DFT results

crystal & case & functional & remark & result \\
\hline
Σ3 asymmetric tilt GB in fcc Al, (55-4) plane of one grain facing (-1-18) of the other, tilt axis [1-10] & - & DFT (r2SCAN) & not checked against measurements & work of separation (W_sep) 1.59 J/m² \\
the bcc Mo(110) / 7.1 O atoms per nm² / bcc Mo(110) junction & listed from the bottom up, close-packed rows parallel & DFT (r2SCAN) & this method missed its lab check; an idealized interface; a lower structure may exist & W_sep at the weakest cut 3.25 J/m² \\
Σ27 (552)[1-10] symmetric tilt grain boundary in fcc Cu & - & DFT (PBEsol) & not checked against measurements & work of separation (W_sep) 2.80 J/m² \\
(41-52) twinning boundary in the WC-type phase of WC & - & RPBE & not checked against measurements & work of separation (W_sep) 3.69 J/m² \\
Σ39 (752)[-111] symmetric tilt grain boundary in bcc Ta & - & DFT (r2SCAN) & not checked against measurements & work of separation (W_sep) 4.27 J/m² \\
the Σ11 (441)/(-2-25)[1-10] asymmetric tilt grain boundary in fcc Ag & - & DFT (PBEsol) & not checked against measurements; a lower structure may exist; the work of separation may be too high; may not be converged; may depend on the cell's size & work of separation (W_sep) 1.89 J/m² \\
Σ7 (21-30) twin boundary in WC-type MoP & - & RPBE & not checked against measurements & work of separation (W_sep) 3.27 J/m² \\
twin boundary on (21-34) in hcp Zr & - & DFT (PBEsol) & not checked against measurements; may depend on the cell's size; the boundary is a wide layer & work of separation (W_sep) 3.25 J/m² \\
Σ = 3 (11-1)/(-1-15)[1-10] asymmetrical tilt boundary in CsCl-type NiAl & - & DFT (PBEsol) & not checked against measurements & work of separation (W_sep) 4.10 J/m² \\
coincidence interface of RhAl(110) with O-terminated α-quartz SiO2(0001) & matched at 10:6 surface cells, rotated by 0°, SiO2 strained by 0.9% and -1.1% & DFT (PBEsol) & the same calculation in r2SCAN missed its lab check; an idealized interface; a lower structure may exist; the partner has distorted; the bare oxygen-rich face may have a lower form; its electronic or magnetic state is unsure & work of separation, with each side retaining its own interfacial atoms 4.86 J/m² \\
W-W contact between bcc (110) faces with interfacial O at 7 at/nm² & listed from the bottom up, close-packed rows parallel & DFT (PBEsol) & the same calculation in r2SCAN missed its lab check; an idealized interface & W_sep at the weakest cut 4.11 J/m² \\
(10-16) twin interface in TaN (WC type) & - & DFT (r2SCAN) & not checked against measurements & work of separation (W_sep) 4.74 J/m² \\
the Σ33 (441)[1-10] symmetric tilt grain boundary in fcc Rh & - & DFT (r2SCAN) & not checked against measurements; a lower structure may exist; the cut leaves faces that lie above the crystal's plain ones; may depend on the cell's size & work of separation (W_sep) 4.20 J/m² \\
asymmetric Σ3 [1-10] tilt boundary in NaCl-type MgO with (11-1) of one grain facing (-1-15) of the other & - & hybrid DFT (HSE06) & not checked against measurements & work of separation (W_sep) 1.90 J/m² \\
hcp Ru(0001) / 7.1 C atoms per nm² / fcc Rh(111) junction & listed from the bottom up, strained by up to 0.3%, close-packed rows parallel & RPBE & the same calculation in r2SCAN missed its lab check; an idealized interface; a lower structure may exist & W_sep at the weakest cut 2.97 J/m² \\
D023 Al3Zr(114) / 2.6 O atoms per nm² / D023 Al3Zr(114) junction & listed from the bottom up, close-packed rows parallel, the two leads aligned & DFT (PBEsol) & the same calculation in r2SCAN missed its lab check; an idealized interface & W_sep at the weakest cut 2.54 J/m² \\
the (10-16)[1-210] symmetric tilt grain boundary in hcp Os & - & DFT (r2SCAN) & not checked against measurements & work of separation (W_sep) 5.24 J/m² \\
Σ21[-111](541) symmetrical tilt grain boundary in face-centered cubic gold & - & RPBE & not checked against measurements; may depend on the cell's size & work of separation (W_sep) 1.00 J/m² \\
Σ17 (530)[001] symmetric tilt grain boundary in β-Sn & - & DFT (r2SCAN) & not checked against measurements; r2SCAN puts another bulk phase lower; the work of separation may be too high; may depend on the cell's size; the boundary is a wide layer & work of separation (W_sep) 0.75 J/m² \\
Σ5 (001) twist grain boundary in fcc Ir & - & DFT (PBEsol) & not checked against measurements & work of separation (W_sep) 5.15 J/m² \\
the bcc Mo(110) / 14.2 O atoms per nm² / bcc W(110) junction & listed from the bottom up, strained by up to 0.3%, close-packed rows parallel & RPBE & the same calculation in r2SCAN missed its lab check; an idealized interface & W_sep at the weakest cut 0.90 J/m² \\
(103)[010] STGB in C11b WSi₂ & - & DFT (PBEsol) & not checked against measurements & work of separation (W_sep) 4.49 J/m² \\
(023) twin boundary in C54-structured TiSi₂ & with a the shortest axis and c the longest & RPBE & not checked against measurements & work of separation (W_sep) 2.23 J/m² \\
Σ17 STGB with boundary plane (223) and tilt axis [1-10] in cubic-diamond C & - & DFT (PBEsol) & not checked against measurements; a lower structure may exist; may not be converged & work of separation (W_sep) 7.91 J/m² \\
Σ59 (553)[1-10] symmetric tilt grain boundary in fluorite CoSi2 & - & DFT (PBEsol) & not checked against measurements; may include another fault beside the boundary; a lower structure may exist; may depend on the cell's size & work of separation (W_sep) 2.85 J/m² \\
the Σ31 (7-32)[11-2] symmetric tilt grain boundary in diamond-cubic Si & - & hybrid DFT (HSE06) & not checked against measurements; may depend on the cell's size & work of separation (W_sep) 2.48 J/m² \\
bcc Fe grain boundary (symmetric tilt, Σ19, GB plane (532), rotation axis [-111]) & - & DFT (PBEsol) & not checked against measurements; may depend on the cell's size & work of separation (W_sep) 4.80 J/m² \\
Σ29 (520)[001] symmetric tilt grain boundary in CsCl-type RhAl & - & DFT (r2SCAN) & not checked against measurements & work of separation (W_sep) 3.25 J/m² \\
the (201)[010] symmetric tilt grain boundary in rutile TiO2 & - & DFT (PBEsol) & not checked against measurements; may depend on the cell's size & work of separation (W_sep) 1.06 J/m² \\
the bcc Mo(110) / 3.1 O atoms per nm² / hcp Ru(0001) junction & listed from the bottom up, matched at 14:15 surface cells, strained by up to 1.4%, each crystal's close-packed rows turned from the last one's by 11° & DFT (PBEsol) & the same calculation in r2SCAN missed its lab check; an idealized interface & W_sep at the weakest cut 4.17 J/m² \\
the Mo-terminated A15 Mo3Al(001) / 2.7 O atoms per nm² / AlMo2-terminated A15 Mo3Al(001) junction & listed from the bottom up, close-packed rows parallel & DFT (r2SCAN) & this method missed its lab check; an idealized interface; it has moments that may be an artifact & W_sep at the weakest cut 4.26 J/m² \\
Σ13 (320)[001] symmetric tilt grain boundary in rock-salt TiC & - & DFT (r2SCAN) & not checked against measurements & work of separation (W_sep) 2.97 J/m² \\